Calculated properties

| formula | system | functional | remark | result |
|---|---|---|---|---|
| elementary step CH3CCHC* + * → CH2CCHC* + H* on Ir(100) | - | harmonic transition-state theory on RPBE//rev-vdW-DF2 | - | log10(k_1/s⁻¹), forward step, T = 200 °C 4.9; log10(k_1/s⁻¹), forward step, T = 300 °C 6.3; log10(k_1/s⁻¹), forward step, T = 400 °C 7.2; log10 of the reverse rate coefficient in s⁻¹ per surface site at 300 °C, for unit coverages of the reacting species 5.8 |
| reaction Ru(dmpd)2* → Ru(CH3C(CH)CHC(CH2)CH3)(dmpd)* + H* on Ru(10-15) precovered with 11.8 H per nm² | 1.69 nm² cell, dmpd: 2,4-dimethylpentadienyl | harmonic transition-state theory on r2SCAN+rVV10//rev-vdW-DF2 | the same calculation in rev-vdW-DF2 missed its lab check on clean surfaces' barriers; an adsorbed state may be short-lived; may be too fast, as any rise to the separated fragments isn't counted | log10(k_1/s⁻¹), forward step, T = 200 °C 13.0; log10(k_1/s⁻¹), forward step, T = 300 °C 13.1; log10(k_1/s⁻¹), forward step, T = 400 °C 13.1 |